First-principles data

compound & symmetry & system & functional & result \\
\hline
ScPd5As & P4/mmm & Al substituting for As, 1 in 4 & DFT (r2SCAN) & energy of substitution -0.81 eV \\
(100) AuPtW surface & P4/nmm, tetragonal & 6.9 Å film & DFT (PBEsol) & specific surface energy 2.45 J/m² \\